{"compound": "BN", "system": "O substituting for N in a sheet, 1 in 16", "method": "PBE0+D4", "WF [eV]": 1.41}
{"compound": "Cu2As", "space_group": "P4/nmm", "system": "neutral copper self-interstitial (Cu_i), supercell size: 24 atoms", "method": "r²SCAN+rVV10", "electronic density of states near the Fermi level (within about 0.4 eV) [states/eV per atom]": 0.291}
{"compound": "pyrite-type RuS2", "space_group": "Pa-3", "system": "(001) face, thickness t = 5.6 Å", "method": "DFT-PBEsol", "electron affinity (EA) [eV]": 4.24}
{"compound": "Ta3NbC4", "space_group": "I4/mmm", "system": "neutral carbon-site vacancy (V_C) (next to 1 Nb and 5 Ta), 32-atom simulation cell, with respect to the elemental phases", "method": "DFT-r2SCAN", "remark": "doubtful", "ΔE_f [eV]": 0.79}
{"compound": "Ga2Al3As4Sb", "space_group": "R3m", "system": "(11-20) face, thickness t = 4.1 Å", "method": "PET-OMat-S (machine-learned potential)", "E_surf [J/m^2]": 0.48}
{"compound": "HfTaNbC3", "space_group": "Imm2", "system": "neutral niobium antisite on the hafnium site (Nb_Hf), supercell size: 30 atoms", "method": "DFT-PBEsol", "electronic density of states near the Fermi level (within about 0.4 eV) [states/eV per atom]": 0.300}
{"compound": "InGa", "space_group": "Pm-3m", "system": "aluminum-for-gallium substitution (Al_Ga), 1 of 16 replaced", "method": "DFT (LDA)", "remark": "doubtful", "electronic density of states near the Fermi level (within about 0.4 eV) [states/eV per atom]": 0.475}
{"compound": "WTaSTe3", "space_group": "Pm", "method": "MACE-MPA-0 (machine-learned potential)", "compression modulus [GPa]": 24}
{"compound": "B20 NiSi", "space_group": "P213", "method": "DFT-PBE", "formation energy [eV atom⁻¹]": -0.40, "expt.": "NiSi (Pnma): formation enthalpy -21.41 kcal/mol (298 K)"}
{"compound": "NbWMo2S8", "space_group": "Pmm2", "system": "neutral tungsten self-interstitial (W_i), supercell size: 24 atoms", "method": "GFN1-xTB (tight binding)", "electronic density of states near the Fermi level (within about 0.4 eV) [states/eV per atom]": 0.312}
{"compound": "B1 KCl", "system": "neutral potassium self-interstitial (K_i), supercell size: 32 atoms, chemical potential limit: Cl-rich", "method": "DFT-PBEsol", "remark": "doubtful: it includes the strain energy of another functional's geometry", "ΔE_f [eV]": 6.04}
{"compound": "NaAs", "space_group": "P212121", "method": "SevenNet-0 (machine-learned potential)", "formation energy [eV atom⁻¹]": -0.39, "expt.": "formation enthalpy -96.2 kJ/mol (single crystal, 298.15 K)"}
{"compound": "4H-SiC", "system": "gallium-for-silicon substitution (Ga_Si) (site 2 of 2), 1 of 16 replaced", "method": "PBE+D3(BJ)", "remark": "doubtful: it includes the strain energy of another functional's geometry", "ΔE_sub [eV]": 2.71}
{"compound": "CaSb2", "system": "(010)-oriented slab, with a thickness of about 9 Å", "method": "DFT (LDA)", "remark": "doubtful", "electronic density of states near the Fermi level (within about 0.2 eV) [states/eV per atom]": 0.492}
{"compound": "MoAlGe", "space_group": "P3212", "method": "PET-OMat-S (machine-learned potential)", "formation energy [eV atom⁻¹]": -0.26}
{"compound": "Fe3Co2Ni", "space_group": "P4/mmm", "method": "SevenNet-l3i5 (machine-learned potential)", "compression modulus [GPa]": 196}